monoclinic Pd₃CuAu (space group C2/c) was studied in r²SCAN, where its volume equals 14.8 Å³ per atom.

monoclinic MnOF (space group Pm) was studied in r²SCAN+U, where its volume equals 11.1 Å³ per atom.